First-principles data

Within PET-OMat-S (machine-learned potential), SrSbBiO₆ in P312, No. 149 is found to have a volume of 15.9 Å³/atom. B₂NP in Pmn2₁, No. 31 was studied in PBEsol, where its volume equals 8.6 Å³/atom. Within BEEF-vdW, PbSnTe₂ in R3̄m, No. 166 is found to have a volume of 35.3 Å³/atom. Within r²SCAN, CaAg₃Ga₂ in Cmmm, No. 65 ((001) biaxial strain, ε = +2%) is found to have a volume of 20.0 Å³/atom. InGa₃Al₂N₆ in P3m1, No. 156 was studied in PBEsol, where its volume equals 11.7 Å³/atom. BaAlGaSe4 in Ama2 was studied in r²SCAN, where its volume equals 29.3 Å³/atom. GdGa3O6 in R3 was studied in HSE06, where its volume equals 10.7 Å³/atom. Within PBEsol, Mg₆GeO₈ in Fm3̄m, No. 225 (at p = 6 GPa) is found to have a volume of 9.5 Å³/atom. Within PBEsol, NiPtAl₂ in P4/mmm, No. 123 (+0.8% uniaxial deformation along [001]) is found to have a volume of 13.2 Å³/atom. Within r²SCAN, MgZr3 in I4/mmm is found to have a volume of 22.5 Å³/atom. Within HSE06, InGa₂B₂Sb₅ in R3m, No. 160 is found to have a volume of 25.4 Å³/atom. Ga₂AlAs₃ in P3m1, No. 156 (at p = 1 GPa) was studied in PBEsol, where its volume equals 22.5 Å³/atom.